DFT results

| crystal | space group | system | method | result |
|---|---|---|---|---|
| HfZr7O12S4 | P2_1, no. 4 | - | DFT (r2SCAN) | κL along a at 300 K (BTE, r2SCAN) 4.17 W/(m K); phonon thermal conductivity along b at 300 K from r²SCAN Boltzmann transport calculations 7.95 W/(m K); c-axis phonon thermal conductivity κph at T = 300 K (Boltzmann transport equation, r²SCAN meta-GGA) 7.13 W/(m K); thermal-conductivity-weighted median phonon mean free path at 300 K from r2SCAN BTE calculations 32.6 nm; isotope-pure κph at T = 300 K, averaged over directions (BTE, r2SCAN) 6.48 W/(m K); relative weight of four-phonon processes in the scattering of heat-conducting phonons at 300 K (r2SCAN Boltzmann transport) 2.7 % |
| Be18Al3CrO24 | P-31m, no. 162 | - | r²SCAN+U, with HSE06's ε∞ | static dielectric constant 7.6 |
| PaTcGe | P-62m, no. 189 | - | DFT (r2SCAN) | enthalpy of formation -0.49 eV atom⁻¹ |
| Ag2InAlTe4 | I-4, no. 82 | temperature: 900, bands: hse06, carriers: electrons, doping: 19 | r²SCAN's bands fitted to HSE06's (with spin-orbit coupling) | Eg used (HSE06+SOC) 1.27 eV |
| PdBi | P6_3/mmc, no. 194 | spin-orbit: if heavy | Eliashberg theory (on r²SCAN's linear response, with PBEsol's spin-orbit correction) | ξ0 (clean limit, r2SCAN + any SOC correction) 2931 nm; λep⟨(ħω)²⟩ in r²SCAN, including any correction for spin–orbit coupling 42 meV² |
| In3GaSe3 | Pnnm, no. 58 | - | DFT (r2SCAN) | enthalpy of formation -0.51 eV atom⁻¹ |
| Sr2Pd | Pnma | - | isotropic Eliashberg theory in r²SCAN | superconducting Tc within the isotropic approximation to Eliashberg theory 0.0 K |
| TaBi7H2 | P-3 | - | DFT (r2SCAN) | total magnetic moment per atom 0.00 μ_B/atom |